formula & space group & system & functional & remark & result \\
\hline
bare monoclinic WO3(001) & - & etch step HF(g) → F (on 1 W) + H (on 1 O) (HF splitting its H-F bond, starting over W and O), 1.08 nm² cell & r²SCAN+rVV10 & - & zero-point correction to the activation barrier (from the adsorbed state) -0.08 eV; zero-point correction to the transition-state energy (relative to the separated reactants) 0.00 eV; zero-point correction to the adsorption energy before reaction 0.08 eV; zero-point correction to the reaction energy (from the separated reactants to the product) 0.13 eV \\
CuAl2 & I4/mcm & N migration by the interstitial mechanism, at the highest saddle for diffusion in three dimensions, N next to 2 Al and 2 Cu & DFT-r2SCAN & - & vibrational energy ħω of N in the fixed host (lower of two modes across the path) 36 meV; vibrational energy ħω of N in the fixed host (higher of two modes across the path) 105 meV \\
amorphous In-Ga-Zn-O (In:Ga:Zn = 1:1:4) & - & O atom (of a hydroxyl; neighbours Ga at 1.90 Å (which has 4 O), Zn at 2.04 Å (4 O); H at 0.981 Å; 0.98 Å from the defect) at interstitial H (charge +1; as a hydroxyl; nearest metals Ga at 2.4 Å, Zn at 2.6 Å, In at 2.6 Å, Ga at 3.1 Å and Ga at 3.5 Å), broadening width 1 eV, energies corrected to reproduce the experimental peak in ZnO & r²SCAN with a full core hole & not checked against measurements; a learned potential made the glass & peak cross-section of the O K-edge absorption (the only peak) 1.68 Mb \\
gas-phase silylation reaction ScCl$_3$ + Si$_2$H$_6$ → Sc(SiH$_3$)Cl$_2$ + SiH$_3$Cl & - & - & ωB97M-V//ωB97X-D3(BJ) & not checked against measurements; the saddle lies below the separated products & activation enthalpy at 298 K (from separated reactants, singlet path) 94.1 kJ/mol \\
platinum atom replacing sulfur in a free-standing 1T-PtS$_2$ monolayer & - & - & DFT-HSE06 & depends on the cell's size; a hybrid suits the metal reservoir poorly; not checked against measurements & formation energy when neutral (from fcc Pt and α-S) 1.78 eV; formation energy when neutral (Pt-rich) 1.06 eV; formation energy when neutral (S-rich) 3.21 eV \\
MIM capacitor stack with an amorphous Al$_2$O$_3$ dielectric, TaN(001) electrodes and 4.8 added O atoms per nm² & - & - & DFT-r2SCAN & one small model of the interface & number of Bader electrons gained by the electrode per interface area -5.35 per nm² \\
InGaZnO$_4$ with an amorphous structure & - & O atom (bonded to 1 In, 1 Ga and 1 Zn; 3.85 Å from the defect) at an O vacancy holding two H (charge +2; as one H on metal and a hydroxyl; the missing O was bonded to 3 In and 1 Zn; nearest metals Zn at 1.7 Å, In at 2.2 Å, In at 2.3 Å, In at 2.5 Å and Zn at 3.0 Å) & HSE06 on r²SCAN geometries & such values missed their lab check; a learned potential made the glass & quadrupole coupling C_Q of ¹⁷O 4.43 MHz \\
S on the Co sublattice at the Σ3 (112)[1$\bar{1}$0] symmetric tilt GB of CaF2-type CoSi$_2$ & - & one solute per 1.04 nm² of boundary area & DFT-PBEsol & not checked against measurements & segregation energy from a substitutional site in bulk CoSi2 (negative if bound) (most stable site) -0.61 eV \\
amorphous Ga-Zn oxide (Ga:Zn = 5:1) & - & O atom (neighbours Ga at 1.96 Å (which has 4 O), Ga at 1.96 Å (5 O), Ga at 2.01 Å (5 O), Ga at 2.12 Å (4 O); 2.38 Å from the defect) at an O vacancy (charge +1; the missing O was bonded to 2 Ga and 1 Zn; nearest metals Ga at 1.6 Å, Ga at 1.7 Å, Zn at 2.2 Å, Ga at 2.9 Å and Ga at 3.2 Å) & HSE06 on r²SCAN geometries & a learned potential made the glass; this form is never the stable one in HSE06 & net s spin on the atom (in its PAW sphere) 0.018 electrons; net p spin on the atom (in its PAW sphere) 0.106 electrons \\
AsH$_3$ elimination from gaseous AlCl(AsH$_3$)⁺ yielding AlCl⁺ & - & - & ωB97M-V//ωB97X-D3(BJ) & not checked against measurements & dissociation energy at 0 K 1.52 eV \\
Ti at the (11-22)[1-100] symmetric tilt grain boundary in hcp Ru & - & one solute atom per 0.95 nm² & DFT-r2SCAN & only its sign was checked against measurements; the host has moments that may be an artifact & Rice-Wang change in the work of separation per solute atom (negative if embrittling) (solute at its most stable site on either fracture surface) -0.21 eV; change in the work of separation per area (solute at its most stable site on either fracture surface) -0.04 J/m² \\
bulk SnF4 & I4/mmm & etch reaction SnF4(s) + 2 Hhfac(g) → SnF2(hfac)2(g) + 2 HF(g) & r²SCAN+rVV10 & - & overall reaction energy per atom removed 1.30 eV \\
SiH$_2$Cl(a) → SiHCl(a) + H(a) on the Cu(111) facet & - & - & harmonic transition-state theory on r²SCAN+rVV10//rev-vdW-DF2 & the same calculation in rev-vdW-DF2 missed its lab check on barriers & log10 of the forward rate constant in s⁻¹ (200 °C) 10.5; log10 of the forward rate constant in s⁻¹ (300 °C) 11.0; log10 of the forward rate constant in s⁻¹ (400 °C) 11.4; log10 of the backward rate constant in s⁻¹ (300 °C, per site at unit coverages) 11.1 \\
aqueous conversion of [Ti(H3SiO4)(OH)3(H2O)2] (distorted octahedral, singlet, ligand bound by 1 O, protonated at O ×3) to [Ti(H3SiO4)(OH)3(H2O)] (trigonal bipyramidal, singlet, ligand bound by 1 O, protonated at O ×3) & - & balanced by liquid water; ligand, in any protonation state: silicate & PBE0-D3(BJ)/SMD//B3LYP-D4 with no outer waters & not checked against measurements & standard Gibbs energy change at 25 °C -10.6 kJ/mol \\
gaseous SnF2(OH) & - & name: difluoro(hydroxo)tin & ωB97X-D3(BJ) & - & Hirshfeld charge on the Sn atom 0.74 e; Hirshfeld charge on each F atom -0.28 e; Hirshfeld charge on the hydroxo ligand -0.17 e; Hirshfeld spin population on the Sn atom 0.64; Hirshfeld spin population on each F atom 0.10; Hirshfeld spin population on the hydroxo ligand 0.17 \\
c-boron arsenide & - & B-site Ga, uncharged & DFT-r2SCAN & - & distance from Ga to As (the 4 nearest As) 2.30 Å; stretching force constant between Ga and As (the 4 nearest As) 11.7 eV/Å² \\